Simulation summary

PET-OMAD-S (machine-learned potential) gives YScAlN3 [P3m1] a ΔHf of -1.64 eV/atom.